Simulation summary

Within r²SCAN, AgZr3C2 (P63/mmc, #194) is found to have a mass density of 6.999 g cm⁻³, a ⟨dNN⟩ of 2.418 Å, a unit-cell parameter a of 3.326 Å, a cell length c of 20.09 Å and an average Ag-site bond length (12 nearest neighbors) of 3.205 Å.
Within r²SCAN, Ca2NiCd3Ga4 (P-4m2, #115) is found to have a mass density of 6.010 g cm⁻³, a ⟨dNN⟩ of 2.747 Å, a unit-cell parameter a of 4.221 Å, a cell length c of 11.71 Å and an average first-shell bond length around the Cd site of 2.677 Å.
Within PBEsol, CuAg3Si2Se6 (P1, #1) (P = 6 GPa) is found to have a mass density of 6.276 g cm⁻³, a ⟨dNN⟩ of 2.328 Å, a shortest Si–X distance (X in the first shell) of 2.212 Å, a longest Si–X distance (X = first-shell neighbor) of 2.381 Å and a volume change of -12.22 %.
Within r²SCAN, BaPt2Ge (P63/mmc, #194) is found to have a mass density of 10.54 g cm⁻³, a ⟨dNN⟩ of 2.773 Å, a unit-cell parameter a of 4.393 Å, a cell length c of 11.31 Å and an average Pt-site bond length (6 nearest neighbors) of 2.658 Å.
Ru2PdNiSiGe3 (P1) (P1 order with 17% unlike pairs) was studied in r²SCAN, where its mass density equals 8.828 g cm⁻³, its ⟨dNN⟩ equals 2.416 Å, its unit-cell parameter a equals 6.344 Å, its b-axis lattice constant equals 6.477 Å and its cell length c equals 7.177 Å.
Within PBEsol, Pd12Ag3Sn (P4/mmm) is found to have a mass density of 11.77 g cm⁻³, a ⟨dNN⟩ of 2.768 Å, a unit-cell parameter a of 3.948 Å, a cell length c of 15.57 Å and an average Pd-site bond length (12 nearest neighbors) of 2.778 Å.
MgLa2SiS6 (R-3, #148) was studied in r²SCAN, where its mass density equals 4.169 g cm⁻³, its ⟨dNN⟩ equals 2.437 Å, its unit-cell parameter a equals 6.827 Å, its cell length c equals 15.47 Å and its average S-site bond length (2 nearest neighbors) equals 2.424 Å.
V2MoPb (Ama2, #40) was studied in r²SCAN, where its mass density equals 10.45 g cm⁻³, its ⟨dNN⟩ equals 2.583 Å, its unit-cell parameter a equals 5.033 Å, its b-axis lattice constant equals 7.072 Å, its cell length c equals 7.234 Å and its average Pb-site bond length (12 nearest neighbors) equals 2.828 Å.
Within PBEsol, CaCuFeGe2 (I-4m2) (remark: not the ground state) is found to have a mass density of 6.057 g cm⁻³, a ⟨dNN⟩ of 2.536 Å, a unit-cell parameter a of 4.047 Å, a cell length c of 10.20 Å and an average Cu-site bond length (4 nearest neighbors) of 2.386 Å.
Within r²SCAN, Tl2RhF6 (Fm-3m, #225) (-1% [110] uniaxial strain) is found to have a mass density of 6.694 g cm⁻³, a ⟨dNN⟩ of 2.149 Å, a shortest Rh–X distance (X in the first shell) of 1.902 Å, a longest Rh–X distance (X = first-shell neighbor) of 1.957 Å and a mean ε_trans of 1.696 %.
Within r²SCAN, Pb3TaSn2O9 (P-3m1) is found to have a mass density of 9.471 g cm⁻³, a ⟨dNN⟩ of 2.180 Å, a unit-cell parameter a of 5.817 Å, a cell length c of 7.083 Å and an average Sn-site bond length (6 nearest neighbors) of 2.084 Å.
Within r²SCAN, BaIrRhO6 (P-31m, #162) is found to have a mass density of 6.511 g cm⁻³, a ⟨dNN⟩ of 2.029 Å, a unit-cell parameter a of 5.294 Å and a cell length c of 11.10 Å.
HfZrTi2Cr2Ru2 (P-4m2, #115) was studied in PBEsol, where its mass density equals 9.139 g cm⁻³, its ⟨dNN⟩ equals 2.703 Å, its unit-cell parameter a equals 4.420 Å, its cell length c equals 6.246 Å and its average Cr-site bond length (8 nearest neighbors) equals 2.706 Å.
ScPd6Pb2 (P-62m) was studied in r²SCAN, where its mass density equals 11.47 g cm⁻³, its ⟨dNN⟩ equals 2.698 Å, its unit-cell parameter a equals 7.629 Å, its cell length c equals 3.154 Å and its average Pb-site bond length (11 nearest neighbors) equals 2.923 Å.
Fe4Pd3Ni (I4/mmm, #139) was studied in PBEsol, where its mass density equals 9.898 g cm⁻³, its ⟨dNN⟩ equals 2.587 Å, its unit-cell parameter a equals 3.699 Å, its cell length c equals 14.74 Å and its average Pd-site bond length (12 nearest neighbors) equals 2.620 Å.
K2BaCd2Te4 (C2/m) was studied in HSE06, where its mass density equals 4.389 g cm⁻³, its ⟨dNN⟩ equals 3.084 Å, its unit-cell parameter a equals 18.36 Å, its b-axis lattice constant equals 4.686 Å, its cell length c equals 9.316 Å and its angle β between the conventional lattice vectors a and c equals 116.2 deg.
Within r²SCAN, Cu2FeGeSe4 (Pmn21, #31) (remark: not the ground state) is found to have a mass density of 5.463 g cm⁻³, a ⟨dNN⟩ of 2.404 Å, a unit-cell parameter a of 7.893 Å, a b-axis lattice constant of 6.770 Å, a cell length c of 6.501 Å and an average Fe-site bond length (4 nearest neighbors) of 2.441 Å. Experimentally, Cu2FeGeSe4 (tetragonal, I-42m) has a density of 5.47 g/cm³ (calculated from X-ray cell).
Zr3TiBi4 (P3m1, #156) was studied in r²SCAN, where its mass density equals 9.249 g cm⁻³, its ⟨dNN⟩ equals 2.927 Å, its unit-cell parameter a equals 4.200 Å, its cell length c equals 13.60 Å and its average Bi-site bond length (6 nearest neighbors) equals 2.963 Å.
Within r²SCAN, CaCoNiSi2 (P42/mmc, #131) is found to have a mass density of 4.768 g cm⁻³ and a ⟨dNN⟩ of 2.427 Å.
CuInSn (P4/nmm, #129) was studied in r²SCAN, where its mass density equals 7.679 g cm⁻³ and its ⟨dNN⟩ equals 2.749 Å.
Hf8Ru3Zn (P4/mmm) was studied in PBEsol, where its mass density equals 13.61 g cm⁻³, its ⟨dNN⟩ equals 2.802 Å, its unit-cell parameter a equals 3.215 Å and its average first-shell bond length around the Hf site equals 3.072 Å.
Ni4AuIn (C2/m, #12) was studied in r²SCAN, where its mass density equals 11.55 g cm⁻³, its ⟨dNN⟩ equals 2.553 Å, its unit-cell parameter a equals 8.587 Å, its b-axis lattice constant equals 3.517 Å, its cell length c equals 5.488 Å and its angle β between the conventional lattice vectors a and c equals 108.5 deg.
Within r²SCAN, La3Pd4Ag4 (Immm) is found to have a mass density of 8.743 g cm⁻³, a ⟨dNN⟩ of 2.815 Å, a unit-cell parameter a of 4.270 Å, a b-axis lattice constant of 7.660 Å, a cell length c of 14.79 Å and an average Ag-site bond length (10 nearest neighbors) of 3.021 Å.
Within r²SCAN, RuNi2Cu2Al5 (P4mm, #99) is found to have a mass density of 6.359 g cm⁻³, a ⟨dNN⟩ of 2.520 Å, a unit-cell parameter a of 2.981 Å, a cell length c of 14.12 Å and an average Ru-site bond length (8 nearest neighbors) of 2.530 Å.